- As5BGa4 (I-4m2), +2% strain applied along the [100] axis: revPBE0 calculated energy gap 1.71 eV
- AgAsIn2S2 (I-4m2), P = 2 GPa: SOGGA11 calculated energy gap 0.66 eV